First-principles data

Within transition-state theory on r²SCAN+rVV10 with PBEsol's prefactor, a single Cu adatom at a B-type step on Cu(111) with W in every other edge site (remark: this method missed its lab check on barriers; the adatom is partly embedded, or the surface buckles under it; the added element's arrangement is assumed) is found to have a rate per path of hopping along the step's foot (25 °C) of 71 s⁻¹, a rate per path of hopping along the step's foot (100 °C) of 10000 s⁻¹, a rate per path of hopping along the step's foot (250 °C) of 3e+06 s⁻¹ and a rate per path of hopping along the step's foot (400 °C) of 6.9e+07 s⁻¹.